DFT results

According to rev-vdW-DF2//r²SCAN+rVV10, the etch step (*O)3Si(CF3) + HCl(g) → (*O)3SiCl + CHF3(g) (HCl replacing CF3) on α-cristobalite SiO2(101) at a single-silanol coverage of 4.9 groups/nm² (1.63 nm² cell) (remark: r2SCAN+rVV10 missed its lab check on barriers) has an activation barrier (from the adsorbed state) of 2.50 eV, a transition-state energy (relative to the separated reactants) of 2.25 eV and a reverse barrier (from the adsorbed products) of 3.79 eV.

At the optB88-vdW//r²SCAN+rVV10 level, the reaction O-H* + MoO2Cl2 → O-MoO2Cl* + HCl on Si(100)-(2×1), with one OH and one H on each dimer, and every OH on the same side of the row (1.18 nm² cell) (remark: r2SCAN+rVV10 missed its lab check on barriers) shows an activation barrier (from the adsorbed state) of 0.72 eV and a transition-state energy (relative to the separated reactants) of -0.26 eV.